formula, space group, case, functional, remark, isotropic ²⁷Al hyperfine coupling a [MHz], axial ²⁷Al hyperfine coupling b (A∥ = a + 2b) [MHz]
AlN, -, "P_Al, charge +1, spin 1/2, about Cs symmetry, nucleus: Al with 4 N at 1.87 to 1.95 Å, 3.13 Å from the atom with the most spin, mean of 2 alike", r²SCAN on HSE06 geometries, this charge is never the stable one; the isotropic part lacks core polarization, 14.8, 1.35
α-Al2O3, R-3c, "La on Al's site, charge +1, spin 1/2, about C1 symmetry, nucleus: Al with 6 O at 1.78 to 2.22 Å, 2.22 Å from the atom with the most spin", HSE06, the isotropic part lacks core polarization, -20.8, 0.39